Calculated properties

Sc3YO6 in R-3 was studied in LAK, where its volume equals 13.5 Å³ per atom.
InHO in P-1 was studied in r²SCAN+D3(BJ), where its volume equals 14.9 Å³ per atom.